Computed values

| compound | symmetry | system | theory | result |
|---|---|---|---|---|
| Na$_2$PdN$_4$O$_{12}$ | P2$_1$/c | (010) face, terminated by a half layer of O, with N, 2 O, a half layer of O, O, N, Na, O, Pd, O, Na, N, O, 2 O, 2 O, N, N, 2 O, 2 O and O beneath | r²SCAN | out-of-plane displacement of outer oxygen atoms (positive away from the slab centre) -0.10 Å |
| YPtZn intermetallic | Pnma | (001) face, Y-terminated, with Pt beneath | r²SCAN | out-of-plane displacement of outer yttrium atoms (positive away from the slab centre) -0.13 Å |
| AlSiSe$_3$ | P-31m | (0001) face, terminated by 3 Se, with Si beneath | r2SCAN+rVV10 | out-of-plane displacement of outer selenium atoms (positive away from the slab centre) 0.00 Å |
| SrCa3Cu | P21/m | (100) surface, ending in Sr over Ca | r²SCAN | out-of-plane displacement of outer strontium atoms (positive away from the slab centre) -0.35 Å |